Calculated properties

TiTa2Ru4Al (11-20) [R-3m, rhombohedral], film thickness 6.5 Å | WC | work function Φ: 4.45 eV
Ti2NbSi6 (001) [C222, orthorhombic], film thickness 6.6 Å | r²SCAN | surface energy γ: 2.10 J/m²
Mg4PdAl [I422], (100) surface, 16.8 Å film | r2SCAN+rVV10 | calculated VBM–CBM gap: 0.00 eV
ZnGa2S2Te2 [P1, triclinic], neutral Zn-site vacancy (V_Zn), 35 atoms/cell | r²SCAN | average outward movement of the atoms coordinating the defect site: -0.149 Å | maximum atomic displacement in the host lattice: 0.917 Å